Task: estimate the PBEsol+U+V result for Cr2TiO4 (Fd-3m) (element: Ti).
Answer: average linear-response Hubbard U 5.93 eV, average intersite interaction V with the ligands from linear-response theory 1.31 eV and d character of the VBM (PBEsol+U+V) 82 %

Task: estimate the r²SCAN+rVV10 result for Pt2Te3Se (P-3m1).
Answer: E_f -0.4 eV per atom

Q: What does r²SCAN give for Ag3Fe5O9 (Cm)?
A: The magnetization M is 0.3 μB per atom.

Q: What does r²SCAN give for Co2SnSe4 (P-42m)?
A: The ρ is 5.32 g/cm^3 and the cohesive energy E_c is 3.60 eV per atom.